DFT results

According to GGA-PBEsol, 4H-SiC has a lowest Γ-point phonon frequency excluding acoustic modes (imaginary reported as negative) of 188.0 cm⁻¹.
At the PET-OMat-S (machine-learned potential) level, ScHg2Se3F (P-6m2) shows a lowest Γ-point phonon frequency excluding acoustic modes (imaginary reported as negative) of -63.30 cm⁻¹.
According to r2SCAN meta-GGA, Ag3IBr2 (P-3m1) has a lowest Γ-point phonon frequency excluding acoustic modes (imaginary reported as negative) of 32.31 cm⁻¹ and an average electronic part of the relative permittivity of 5.688.
According to r2SCAN meta-GGA, YGa2N3 (P3m1) has a lowest Γ-point phonon frequency excluding acoustic modes (imaginary reported as negative) of 64.95 cm⁻¹, an average electronic part of the relative permittivity of 6.480 and an isotropically averaged refractive index n(λ → ∞) of 2.546.
According to GGA-PBE, Pb₂SnTiO₆ (R3m, #160) ((0001) in-plane biaxial strain of +2%, no out-of-plane cell relaxation) has a lowest Γ-point phonon frequency excluding acoustic modes (imaginary reported as negative) of -75.24 cm⁻¹, an average electronic part of the relative permittivity of 6.600, an isotropically averaged refractive index n(λ → ∞) of 2.569 and a refractive index difference n_e − n_o of -0.069.
According to r2SCAN meta-GGA, Ca2H3NO6 (P-62m) (remark: doubtful: two programs disagree under PBEsol) has a lowest Γ-point phonon frequency excluding acoustic modes (imaginary reported as negative) of 77.65 cm⁻¹.
According to rVV10, PbSeO3 (P21/m) (+0.8% biaxial strain in the (001) plane) has a lowest Γ-point phonon frequency excluding acoustic modes (imaginary reported as negative) of 49.21 cm⁻¹.
According to MACE-MPA-0 (machine-learned potential), HfSe₂ (I-42d, #122) has a lowest Γ-point phonon frequency excluding acoustic modes (imaginary reported as negative) of 44.68 cm⁻¹.
At the SevenNet-0 (machine-learned potential) level, ordered W₀.₅Mo₀.₅N (Pmm2, #25) shows a lowest Γ-point phonon frequency excluding acoustic modes (imaginary reported as negative) of 75.85 cm⁻¹.
At the EAM (force field) level, Fe₆PtNi (P-6m2, #187) shows a lowest Γ-point phonon frequency excluding acoustic modes (imaginary reported as negative) of 87.86 cm⁻¹.
According to GGA-PBEsol, cubic RuSe₂ has a lowest Γ-point phonon frequency excluding acoustic modes (imaginary reported as negative) of 135.3 cm⁻¹.
According to MACE-MPA-0 (machine-learned potential), CdHgSSe (P3m1, #156) (+1% isotropic strain within the (0001) plane) has a lowest Γ-point phonon frequency excluding acoustic modes (imaginary reported as negative) of 30.99 cm⁻¹.